First-principles data

CsMg4P2Sb (#123)
functional: DFT-PBEsol
compression modulus: 27 GPa